| compound | case | theory | shortest W–W bond length [Å] | longest W–W bond length [Å] | r(W_surf–O_ads) [Å] |
|---|---|---|---|---|---|
| clean (110) surface of tungsten | surface W atom (bonded to 10 W, and to O of the adsorbate; level with the adsorbate-free surface's top heavy atom; one of 3 alike) beside intact adsorbed OH, adsorption density 0.88 nm⁻² | r²SCAN+rVV10 | 2.68 | 3.19 | 2.23 |